Calculated properties

Within r²SCAN+rVV10, C17H17NO2S (space group P-1) is found to have a volume of 9.1 Å³/atom.

Within DFT (r2SCAN), Zr3Ni2AuAl3 (space group P-62m) is found to have a mean Bader basin volume (Zr) of 14.8 Å³, a mean Bader basin volume (Ni) of 22.7 Å³, a mean Bader basin volume (Au) of 31.0 Å³ and a mean Bader basin volume (Al) of 10.2 Å³.

Cl6KPu2 (space group P-31m) was studied in r²SCAN+U, where its sizes of spin moments (with spin-orbit coupling, Pu) equals 4.96 μB and its net spin moment (with spin-orbit coupling) equals 10.72 μB per formula unit.

RbS3 (space group P-1) was studied in r²SCAN+rVV10, where its nearest neighbours (S–S) equals 1.97 Å and its nearest neighbours (Rb–S) equals 3.40 Å.

Within r²SCAN+rVV10, FrLi3Te2 (space group C2/m) is found to have an electron mass (at 21° from c) of 0.49 m_e, an electron mass (at 13° from [101]) of 0.58 m_e and an electron mass (along b) of 0.63 m_e.

Within DFT (r2SCAN), Au6Zn8Ge (space group R-3) is found to have a states at the Fermi level of 0.25 per eV per atom.

Within r²SCAN with spin–orbit coupling, AsNaO9W2 (space group P212121) is found to have a r2SCAN gap with the coupling of 2.29 eV.

Within r²SCAN+U+rVV10 shifted to the HSE06 gap, Br6CsMnTi (space group C2) is found to have a calculated onset above band gap of 0.27 eV, an onset of direct absorption at 10 per μm of 4.04 eV, a direct absorption at 589 nm of 0.00 per μm and an efficiency of an ideal solar cell 0.5 μm thick by direct absorption of 3.6 %.

Y2PdAu3Al4 (space group P-4m2) was studied in DFT (r2SCAN), where its elastic constant (C11) equals 167 GPa, its elastic constant (C12) equals 71.9 GPa, its elastic constant (C13) equals 97.8 GPa, its elastic constant (C33) equals 162 GPa, its elastic constant (C44) equals 45.9 GPa and its elastic constant (C66) equals 36.8 GPa.

Within DFT (r2SCAN), AgMgO4P (space group P-1) is found to have a nearest neighbours (P–O) of 1.51 Å, a nearest neighbours (Mg–O) of 1.99 Å and a nearest neighbours (Ag–O) of 2.24 Å.

Within DFT (r2SCAN), AsCuGaPd4 (space group P4/mmm) is found to have an elastic constant (C11) of 205 GPa, an elastic constant (C12) of 131 GPa, an elastic constant (C13) of 147 GPa, an elastic constant (C33) of 174 GPa, an elastic constant (C44) of 57.1 GPa and an elastic constant (C66) of 59.4 GPa.

C15H12ClNO5 (space group P-1) was studied in r²SCAN+rVV10, where its volume equals 9.9 Å³/atom.